First-principles data

Compound, Space group, Case, Theory, Remark, Result
RhTiP (10-10) surface, No. 189, 16.2 Å thick film, DFT-HSE06, doubtful: it includes the strain energy of another functional's geometry, γ_surf 2.50 J/m^2
HgCu2SiSeTe3, No. 8, -, r2SCAN+SOC, doubtful: it includes the strain energy of another functional's geometry, enthalpy of formation -0.19 eV atom⁻¹
W2NiP3, C2/m, -, DFT-r2SCAN, -, shortest interatomic distance d_min 2.236 Å
MgIrP, P21/c, "Pt substituting for Ir, 1 in 8", PET-OMat-S (machine-learned potential), -, substitutional energy 0.04 eV
Ga3InN3As (010) surface, No. 8, 3.5 Å thick film, optB88-vdW, -, E_vac − E_VBM 5.56 eV
Mg2SrAs2 (10-11) surface, No. 164, 6.8 Å thick film, HISS, -, E_vac − E_VBM 4.42 eV
Ti3HfAs2P2 (11-20) surface, No. 156, 3.6 Å thick film, DFT-PBEsol, -, γ_surf 1.43 J/m^2
In2CrSe4, No. 74, "neutral indium-on-chromium antisite (In_Cr), cell size N_atoms = 28", HSE12s, -, total magnetization of the cell 11.99 Bohr magnetons; largest atomic spin magnetic moment 3.692 Bohr magnetons
Fe2S3N, No. 6, -, MACE-MPA-0 (machine-learned potential), -, enthalpy of formation -0.12 eV atom⁻¹
Zn2Ni6C, No. 225, -, PET-OMat-S (machine-learned potential), -, mean atomic volume 10.8 Å3/atom
CsSmSe2, No. 166, -, DFT-r2SCAN, -, mean atomic volume 34.7 Å3/atom
PtLaBN (100) surface, No. 129, 7.6 Å thick film, DFT-r2SCAN, -, vacuum work function 3.00 eV
Sn2BeMgAs4, No. 82, -, DFT-HSE06, -, enthalpy of formation -0.31 eV atom⁻¹
Co4TaYB4, No. 123, "neutral tantalum-site vacancy (V_Ta), cell size N_atoms = 40", r2SCAN+rVV10, -, DOS near E_F (about ±0.4 eV) 0.458 states/eV per atom
vacancy-ordered double perovskite RuK2Br6, -, "neutral ruthenium-on-bromine antisite (Ru_Br), cell size N_atoms = 36", SCAN+rVV10, "doubtful: the cell, or its vacuum, may be too small for this result", spin polarisation of the electronic states near the Fermi level -40.11 %; total magnetization of the cell 4.11 Bohr magnetons
Pt5Ni3Cu8, C2/m, -, DFT-r2SCAN, -, unit cell dimension a 8.584 Å; length of lattice vector b 2.677 Å; lattice parameter c 17.95 Å
Zn3YMg3, No. 176, "neutral yttrium-site vacancy (V_Y), 28-atom cell, chemical potentials of the pure elements", DFT (LDA), -, formation energy E_f 2.23 eV
SnGeSiO6, P312, "neutral O vacancy, 27-atom cell, from the pure elements", DFT-r2SCAN, -, formation energy E_f 5.08 eV
Pt4Co (110) surface, No. 87, 4.3 Å thick film, PET-OMat-S (machine-learned potential), -, γ_surf 2.24 J/m^2
Pt2YMg, No. 225, -, AM05, -, DOS near E_F (about ±0.4 eV) 0.444 states/eV per atom
Zn3AuIr2, No. 123, -, PET-OMat-S (machine-learned potential), -, mean atomic volume 14.6 Å3/atom
Cr2Fe, Fmmm, "(001) surface, 11.9 Å film", DFT-r2SCAN, "doubtful: the cells may be in different spin or electronic states, so their differences needn't come from the stated change", average nearest-neighbor distance ⟨d_NN⟩ 2.436 Å; shortest interatomic distance d_min 2.436 Å
ScIrRh6, Fm-3m, "Lu substituting for Sc, 1 in 4", optB88-vdW, -, DOS near E_F (about ±0.4 eV) 0.933 states/eV per atom
Ni3PtSi5, No. 156, "gallium substitutional on silicon (Ga_Si) (site 5 of 5), substituted fraction x = 1/20", DFT-r2SCAN, -, DOS near E_F (about ±0.4 eV) 0.281 states/eV per atom
NaC2O2, P21/c, "N substituting for O (4-fold site), 12.5% N", DFT-r2SCAN, -, total magnetization of the cell 1 Bohr magnetons; largest atomic spin magnetic moment 0.300 Bohr magnetons
delafossite copper gallium oxide (10-10) surface, -, 6.9 Å thick film, DFT-HSE06, -, vacuum work function 5.75 eV
LuFrS2 (11-20) surface, No. 166, 7.9 Å thick film, r2SCAN+SOC, -, computed VBM–CBM gap 2.75 eV
ScSrSb, No. 129, -, MGGAC, -, DOS near E_F (about ±0.2 eV) 0.741 states/eV per atom
Al3PAs2 (010) surface, No. 44, 11.9 Å thick film, DFT-r2SCAN, -, E_vac − E_VBM 5.71 eV
Cd4SnGeO8, F-43m, "neutral Sn vacancy, 56-atom cell", Hartree-Fock, doubtful, computed largest energy gap near the Fermi level 10.76 eV
rock-salt strontium polonide (001) surface, -, 6.8 Å thick film, PBEsol+SOC, doubtful: it includes the strain energy of another functional's geometry, γ_surf 0.29 J/m^2
TiTa2C3, No. 164, "nitrogen substitutional on carbon (N_C) (site 4 of 4), substituted fraction x = 1/24", DFT-r2SCAN, -, substitutional energy -0.89 eV